| Compound | Case | Theory | Remark | Net spin moment (charge state 0) [μB] | Length of the C atom's shortest bond, to O (charge state 0) [Å] | Intrinsic atomic orbital (IAO) charge of the C atom (charge state 0) [e] |
|---|---|---|---|---|---|---|
| interstitial C near SiO2 on the (0001)/(000-1) faces of 4H-SiC, model 3 | 4.8 Å inside the a-SiO2 layer from interface 1, the (0001) Si face of 4H-SiC, (1 O, 1 Si) bonding in the +2 charge state, (1 O, 2 Si) in the -2 charge state | HSE06 | one site in one model; the defect moves or rebonds away from this site | 0.00 | 1.122 | 0.22 |